Calculated properties

## ordered In₀.₇₅Al₀.₂₅P₀.₂₅As₀.₇₅ [Pmm2]
DFT-r2SCAN results
lattice constant a: 4.191 Å
lattice constant b: 4.208 Å
lattice constant c: 11.90 Å

## rock-salt MgSe [Fm-3m], S substituting for Se, 1 in 27
DFT-r2SCAN results
lattice constant a: 5.463 Å
mean distance from the doped site to its 6 nearest neighbours: 2.670 Å
change in volume per atom: -0.522 %

## Hf₂PdCu₂ [P4/mbm], Cd_Pd defect, 1 in 6
DFT-r2SCAN results
lattice constant a: 6.886 Å
lattice constant c: 3.462 Å
mean distance from the doped site to its 4 nearest neighbours: 2.721 Å
change in volume per atom: 1.194 %

## TaW₃SSe₇ [Cm]
r²SCAN+rVV10 results
lattice constant a: 26.55 Å
lattice constant b: 3.319 Å
lattice constant c: 5.760 Å

## TiTa2Mo6 [P-31m]
DFT-r2SCAN results
lattice constant a: 7.735 Å
lattice constant c: 2.810 Å
density: 11.24 g/cm³
mean distance to the nearest neighbour: 2.722 Å
mean distance from Ta to its 8 nearest neighbours: 2.774 Å

## monoclinic HfO₂, Rh_Hf defect, 1 in 8
DFT-HSE06 results
lattice constant a: 5.116 Å
lattice constant b: 5.102 Å
lattice constant c: 5.325 Å
mean distance from the doped site to its 7 nearest neighbours: 2.142 Å
change in volume per atom: -0.849 %

## wurtzite ZnO, Ca_Zn defect, 1 in 18
DFT-r2SCAN results
lattice constant a: 3.268 Å
lattice constant c: 5.252 Å
mean distance from the doped site to its 4 nearest neighbours: 2.199 Å
change in volume per atom: 2.169 %

## ordered CuAlS₀.₅Se₁.₅ [C2], As_Se defect (site 2 of 2), 1 in 18
DFT-r2SCAN results
lattice constant a: 12.19 Å
lattice constant b: 5.523 Å
lattice constant c: 5.524 Å
mean distance from the doped site to its 4 nearest neighbours: 2.361 Å
change in volume per atom: 0.124 %